{"compound": "BiSc₅Te₄", "space_group": "Immm", "method": "r2SCAN+rVV10", "λ_dip (reflectance) [nm]": 570, "dip reflectivity R_dip [%]": 26}
{"compound": "In₃Ga₃Bi", "space_group": "R3̄", "method": "DFT-r2SCAN", "gallium 4p occupation number per atom": 1.9, "gallium 4p band centre (filled states only, Fermi level at zero) [eV]": -3.83, "bismuth 6s occupation number per atom": 1.8, "bismuth 6s band centre (filled states only, Fermi level at zero) [eV]": -10.70, "bismuth 6p occupation number per atom": 3.0, "bismuth 6p band centre (filled states only, Fermi level at zero) [eV]": -2.93}
{"compound": "Rb₃CmO₄", "space_group": "P2/c", "method": "DFT-r2SCAN", "density-of-states mass of conduction electrons [mₑ]": 2.3, "effective density of states in the conduction band at 300 K [cm^-3]": 8.9e+19, "separation between the lowest conduction band and the next one of the same spin [eV]": 0.04, "absolute energy difference between the majority- and minority-spin conduction band edges [eV]": 1.98, "effective mass (holes) [mₑ]": 2.6, "hole density-of-states effective mass [mₑ]": 2.9}
{"compound": "Li₃Sr₂MoO₆", "space_group": "C2/m", "method": "DFT-HSE06", "magnitude of the largest Mo magnetic moment within atomic spheres [Bohr magnetons]": 0.54}
{"compound": "YAu3Al", "space_group": "P21/m", "method": "DFT-r2SCAN", "stiffness coefficient c46 [GPa]": 7.6}
{"compound": "wurtzite manganese(II) selenide", "method": "DFT-r2SCAN", "paramagnetic Curie–Weiss temperature [K]": -652, "experiment": "MnSe (α, Fm-3m): Curie-Weiss temperature -361 K (magnetic susceptibility)"}
{"compound": "C32H32ClN4O4Ru2", "space_group": "I-4", "method": "r2SCAN+rVV10", "magnitude of C_Q(Ru) [MHz]": 159, "highest Ru NQR frequency [MHz]": 47.3, "EFG tensor eigenvalue V_zz for O [×10²¹ V/m²]": 10.8, "O quadrupolar asymmetry parameter η_Q": 0.54, "magnitude of C_Q(O) [MHz]": 6.68, "highest O NQR frequency [MHz]": 1.91}
{"compound": "Cr₅Ge₃C", "space_group": "P6₃/mcm", "method": "DFT-r2SCAN", "d ln μ/d ln V of the magnetic moment μ": 2.45, "K [GPa]": 72.7}
{"compound": "Hf₂BCl₂", "space_group": "R3̄m", "method": "r2SCAN+rVV10", "hyperbolic window width [eV]": 1.00, "average interband ε₂ between 800 and 2500 nm": 0.66}
{"compound": "Ca₃Al₄Si₆", "space_group": "P3̄m1", "method": "DFT-r2SCAN", "L* value": 72, "colour parameter a*": 1, "b* value": -5, "metric chroma C*_ab": 5}
{"compound": "Mg2RuZn", "space_group": "Imm2", "method": "DFT-r2SCAN", "electronic density of states at the Fermi level N(E_F) [per eV per atom]": 0.46}
{"compound": "double perovskite Ca₂ScNbO₆", "method": "DFT-HSE06", "calculated band gap [eV]": 4.91}
{"compound": "TiVSn4", "space_group": "I4/mcm", "method": "DFT-r2SCAN", "magnetic moment on the titanium atom [Bohr magnetons]": -1.02, "magnetic moment on the vanadium atom [Bohr magnetons]": 1.83}
{"compound": "BiScIrO₆", "space_group": "P3̄1c", "method": "DFT-r2SCAN", "iridium 5d occupation number per atom": 6.1, "band center ε_5d − E_VBM of occupied Ir states [eV]": -5.31, "oxygen 2p occupation number per atom": 4.9, "band center ε_2p − E_VBM of occupied O states [eV]": -3.51}
{"compound": "FePdAgAu", "space_group": "P4mm", "method": "DFT-r2SCAN", "DOS at the Fermi level (SOC included) [per eV per atom]": 0.56}
{"compound": "Na₄UZr₃Te₈", "space_group": "R3̄m", "method": "r2SCAN+rVV10", "U-6d N(E_F) per eV per U atom": 0.51, "U-5f N(E_F) per eV per U atom": 0.35, "Zr-4d N(E_F) per eV per Zr atom": 1.57, "Te-5s N(E_F) per eV per Te atom": 0.004, "Te-5p N(E_F) per eV per Te atom": 0.096}
{"compound": "Li₂HfSe₃", "space_group": "C2/m", "method": "DFT-r2SCAN", "ΔE(VB1–VB2) [eV]": 0.00}
{"compound": "Y₄CrGa₁₂", "space_group": "Im3̄m", "method": "DFT-r2SCAN", "EFG tensor eigenvalue V_zz for Y [×10²¹ V/m²]": 2.64, "Y quadrupolar asymmetry parameter η_Q": 0.00, "EFG tensor eigenvalue V_zz for Cr [×10²¹ V/m²]": 0.00}
{"compound": "LiAc₃B₂O₈", "space_group": "P3̄m1", "method": "DFT-r2SCAN", "density-of-states mass of conduction electrons [mₑ]": 1.5, "effective density of states in the conduction band at 300 K [cm^-3]": 4.7e+19, "energy separation between the two lowest conduction bands [eV]": 0.00, "effective mass (holes) [mₑ]": 1.6, "hole density-of-states effective mass [mₑ]": 2.6, "effective density of states for holes at T = 300 K [cm^-3]": 1.1e+20}
{"compound": "Tl2AuTaS4", "space_group": "Fddd", "method": "r2SCAN+rVV10", "mean atoms-in-molecules (AIM) charge on Tl [e]": 0.66, "mean atoms-in-molecules (AIM) charge on Au [e]": 0.05, "mean atoms-in-molecules (AIM) charge on Ta [e]": 1.99, "mean atoms-in-molecules (AIM) charge on S [e]": -0.84}
{"compound": "Ac2CuPdO6", "space_group": "P21/c", "method": "r2SCAN+U", "mean atoms-in-molecules (AIM) charge on Cu [e]": 1.26, "mean atoms-in-molecules (AIM) charge on Pd [e]": 1.40, "mean atoms-in-molecules (AIM) charge on Ac [e]": 2.29, "mean atoms-in-molecules (AIM) charge on O [e]": -1.21}
{"compound": "Ca₂PdO₃", "space_group": "Immm", "method": "DFT-r2SCAN", "average volume per atom [Å^3/atom]": 13.1}
{"compound": "Tl₂SeS₂", "space_group": "Cmc2₁", "method": "r2SCAN+rVV10", "average volume per atom [Å^3/atom]": 26.9}
{"compound": "TaNiRhIr", "space_group": "Pmmm", "method": "DFT-r2SCAN", "magnitude of C_Q(Ni) [MHz]": 1.96, "highest Ni NQR frequency [MHz]": 1.05, "EFG tensor eigenvalue V_zz for Rh [×10²¹ V/m²]": 6.13, "Rh quadrupolar asymmetry parameter η_Q": 0.32}